Computed values

| Compound | Space group | Functional | Result |
|---|---|---|---|
| AgBiCl6Mn | No. 163 | r2SCAN + SOC | magnetic anisotropy constant -0.0084 MJ/m³; magnetic anisotropy energy -0.012 meV per magnetic atom |
| Ba2La2MnW2O12 | R-3m | r2SCAN + SOC | magnetic anisotropy constant 0.12 MJ/m³; magnetic anisotropy energy 0.20 meV per magnetic atom |
| B4Co4Sr | No. 86 | r2SCAN + SOC | magnetic anisotropy constant -0.064 MJ/m³; magnetic anisotropy energy -0.0094 meV per magnetic atom |
| Al2NiPt9 | No. 123 | r2SCAN + SOC | magnetic anisotropy constant 0.72 MJ/m³; magnetic anisotropy energy 0.79 meV per magnetic atom |
| FePTi2 | No. 11 | r2SCAN + SOC | magnetic anisotropy constant 0.082 MJ/m³; magnetic anisotropy energy 0.029 meV per magnetic atom |
| YMgFe | C2/m | r2SCAN + SOC | magnetic anisotropy constant 0.071 MJ/m³; magnetic anisotropy energy 0.030 meV per magnetic atom; magnetic anisotropy field 0.52 T; magnetic hardness parameter 0.88; bound on the energy product 23 kJ/m³ |
| Ti2V3Cr | R-3m | r2SCAN + SOC | magnetic anisotropy constant -0.081 MJ/m³; magnetic anisotropy energy -0.011 meV per magnetic atom |
| Fe3NiP4 | No. 6 | r2SCAN + SOC | magnetic anisotropy constant 0.21 MJ/m³; magnetic anisotropy energy 0.040 meV per magnetic atom; magnetic anisotropy field 2.5 T; magnetic hardness parameter 2.49; bound on the energy product 8 kJ/m³ |
| CrFe5Al6 | Cmmm | r2SCAN + SOC | magnetic anisotropy constant 0.020 MJ/m³; magnetic anisotropy energy 0.0033 meV per magnetic atom |
| NbFe2Ni | P4/mmm | r2SCAN + SOC | magnetic anisotropy constant 1.01 MJ/m³; magnetic anisotropy energy 0.16 meV per magnetic atom; magnetic anisotropy field 3.9 T; magnetic hardness parameter 1.72; bound on the energy product 86 kJ/m³ |
| CaRu2O6 | Pnma | r2SCAN + SOC | magnetic anisotropy constant 1.06 MJ/m³; magnetic anisotropy energy 0.34 meV per magnetic atom |
| Ti4TaCo5 | P4/mmm | r2SCAN + SOC | magnetic anisotropy constant -0.84 MJ/m³; magnetic anisotropy energy -0.14 meV per magnetic atom |
| CoMn4Pt15 | No. 123 | r2SCAN + SOC | magnetic anisotropy constant 0.43 MJ/m³; magnetic anisotropy energy 0.16 meV per magnetic atom; magnetic anisotropy field 1.3 T; magnetic hardness parameter 0.86; bound on the energy product 146 kJ/m³ |
| Cs2InCrF6 | Fm-3m | r2SCAN + SOC | magnetic anisotropy constant -0.012 MJ/m³; magnetic anisotropy energy -0.014 meV per magnetic atom |
| KSrVF6 | P-31c | r2SCAN + SOC | magnetic anisotropy constant -0.14 MJ/m³; magnetic anisotropy energy -0.14 meV per magnetic atom |
| Cr2MgO10P2 | No. 2 | r2SCAN + SOC | magnetic anisotropy constant 0.27 MJ/m³; magnetic anisotropy energy 0.14 meV per magnetic atom; magnetic anisotropy field 2.3 T; magnetic hardness parameter 2.01; bound on the energy product 16 kJ/m³ |